crystal	case	theory	remark	result
CHNC(CH₃)NC(ads) → CH₃C(N)NC(ads) + CH(ads) on mixed-terminated (Al/Co) CoAl(110)	-	RPBE//rev-vdW-DF2	-	activation barrier from the adsorbed reactant 1.14 eV
reaction Ti(NH3)(Cp)* → Ti(Cp)* + NH3* on N/Ti-terminated TiN(100)	-	rev-vdW-DF2	this method missed its lab check; the saddle has no imaginary mode on a rigid slab	activation barrier from the adsorbed reactant 0.50 eV
formation of CH₃C(CH₃)O* and an adsorbed hydrogen atom from CH₃CH(CH₃)O* on silicon-terminated C49-type TiSi₂(021) (Miller indices for a < c < b)	-	rev-vdW-DF2	this method missed its lab check	activation barrier from the adsorbed reactant 1.58 eV
surface reaction BH₂Cl_ads → BHCl_ads + H_ads on single-crystal Ir(111)	-	r2SCAN+rVV10//rev-vdW-DF2	the same calculation in rev-vdW-DF2 missed its lab check; only an estimate, as no saddle converged	activation barrier from the adsorbed reactant 0.22 eV; energy of the transition state relative to the gas-phase reactant -2.21 eV
the reaction B2* → 2 B* on Rh(211)	-	rev-vdW-DF2	this method missed its lab check	activation barrier from the adsorbed reactant 0.44 eV
CH₃N(CH₂)CH₃* → CH₃N(CH)CH₃* + H* on Al/Rh-terminated RhAl(110)	-	rev-vdW-DF2	this method missed its lab check	activation barrier from the adsorbed reactant 0.68 eV
CH₃NH* → CH₃N* + H* on the Si-terminated NbSi₂(101̄2) surface	-	RPBE//rev-vdW-DF2	-	activation barrier from the adsorbed reactant 1.32 eV
CHCHCH* dissociation to C₂H₂* + CH* on Si-precovered NiSi(111) (Ni/Si termination, 13.0 Si adatoms nm⁻²)	periodic surface cell of 1.16 square nanometres	optB88-vdW//rev-vdW-DF2	the same calculation in rev-vdW-DF2 missed its lab check on clean surfaces' barriers	activation barrier from the adsorbed reactant 1.71 eV; reverse activation barrier from the separately adsorbed products 1.43 eV; energy of the transition state less that on the clean surface, both relative to the gas 0.26 eV
dissociation of adsorbed AlH(N(CH₃)₂) into adsorbed AlH and adsorbed N(CH₃)₂ on Al/Ir-terminated IrAl(110)	-	r2SCAN+rVV10//rev-vdW-DF2	the same calculation in rev-vdW-DF2 missed its lab check; a bond is so stretched that an adsorbate may be little more than its pieces; the barrier may be far too high, as the path may not begin at the reactant's lowest pose	activation barrier from the adsorbed reactant 1.28 eV
the reaction CCHCHCHC* → CHCHC* + CHC* on Ru(0001)	-	rev-vdW-DF2	this method missed its lab check	activation barrier from the adsorbed reactant 1.70 eV
the reaction Mo(cyclo[C(CH2)CHCHCHCHCH])(PhMe)* → Mo(PhMe)* + cyclo[C(CH2)CHCHCHCHCH]* on Mo(110)	-	rev-vdW-DF2	this method missed its lab check; the saddle has no imaginary mode on a rigid slab; the barrier may be far too high, as the path may not begin at the reactant's lowest pose	activation barrier from the adsorbed reactant 1.46 eV
Br loss from SiHBr* to give SiH* and Br* on the Si-terminated (210) facet of TiSi (axis convention b < c < a)	-	optB88-vdW//rev-vdW-DF2	the same calculation in rev-vdW-DF2 missed its lab check	activation barrier from the adsorbed reactant 0.14 eV
surface reaction BHF₂_ads → BF₂_ads + H_ads on single-crystal W(110)	-	RPBE//rev-vdW-DF2	-	activation barrier from the adsorbed reactant 0.16 eV; energy of the transition state relative to the gas-phase reactant -0.44 eV
surface decomposition of C₂H₅* to CH₃CH* + H* on the Si termination of tetragonal-phase WSi₂(112)	-	rev-vdW-DF2	this method missed its lab check; the barrier may be too low, as DFT didn't follow the whole path	activation barrier from the adsorbed reactant 1.53 eV
the reaction Mo(NH3)* → Mo(NH2)* + H* on Mo/N-terminated β-Mo2N(001)	-	rev-vdW-DF2	this method missed its lab check; the barrier may be too low, as DFT didn't follow the whole path	activation barrier from the adsorbed reactant 0.80 eV
the reaction CH3NC(CH3)NCH* → CH3NC(CH3)N* + CH* on Al-terminated RuAl(100)	-	rev-vdW-DF2	this method missed its lab check	activation barrier from the adsorbed reactant 1.03 eV
reaction Ni(Cp)* → Ni(cyclo[CCHCHCHCH])* + H* on Al/Ni-terminated NiAl(110)	-	RPBE//rev-vdW-DF2	-	activation barrier from the adsorbed reactant 2.05 eV
the reaction SiH2F2* → SiHF2* + H* on Co/Si-terminated CoSi(100)	-	optB88-vdW//rev-vdW-DF2	the same calculation in rev-vdW-DF2 missed its lab check; it probably has a faster way to split	activation barrier from the adsorbed reactant 0.35 eV; energy of the transition state relative to the gas-phase reactant -0.81 eV
the reaction CH3* → CH2* + H* on Ni-terminated δ-Ni2Si(100) (axes b < a < c)	-	rev-vdW-DF2	this method missed its lab check; the saddle has no imaginary mode on a rigid slab	activation barrier from the adsorbed reactant 0.73 eV
SiH₂N(CH₃)₂* → N(CH₃)₂* + SiH₂* on Si-terminated IrSi(011) (b < a < c)	-	RPBE//rev-vdW-DF2	-	activation barrier from the adsorbed reactant 0.50 eV
reaction Ta((CH3)3CN)(N(CH3)2)2* → Ta(N(CH3)2)2* + (CH3)3CN* on Si-terminated TaSi2(10-12)	-	r2SCAN+rVV10//rev-vdW-DF2	the same calculation in rev-vdW-DF2 missed its lab check	activation barrier from the adsorbed reactant 1.58 eV
the reaction CH3C(N)(O)N* → CH3C(N)N* + O* on Cu(111)	-	r2SCAN+rVV10//rev-vdW-DF2	the same calculation in rev-vdW-DF2 missed its lab check	activation barrier from the adsorbed reactant 0.12 eV
SiCl₃F* → SiCl₂F* + Cl* on the Si-terminated Mo₅Si₃(110) surface	-	r2SCAN+rVV10//rev-vdW-DF2	the same calculation in rev-vdW-DF2 missed its lab check	activation barrier from the adsorbed reactant 0.68 eV; energy of the transition state relative to the gas-phase reactant 0.27 eV
CHCHCHCCH(ads) → CHCHCH(ads) + CHC(ads) on mixed-terminated (Hf/N) HfN(100)	-	optB88-vdW//rev-vdW-DF2	the same calculation in rev-vdW-DF2 missed its lab check; the program warned about an electronic state	activation barrier from the adsorbed reactant 0.81 eV